[DFT-r2SCAN] monoclinic HfO2 (P21/c), Si on Hf's site next to Ti on Hf's site, charge 0 (remark: such values missed their lab check, which had only other elements): Hf 4f XPS binding energy shift from the pristine host (initial-state approximation, one atom 4.2 Å away from the defect center) = 0.30 eV, Hf 4f XPS binding energy shift from the pristine host (initial-state approximation, one atom 5.1 Å away from the defect center) = -0.36 eV
[DFT-r2SCAN] HfSiO4 (I41/amd), P on Si's site next to Y on Hf's site, charge 0 (remark: such values missed their lab check, which had only other elements): Hf 4f XPS binding energy shift from the pristine host (initial-state approximation, one atom 4.5 Å away from the defect center) = 0.20 eV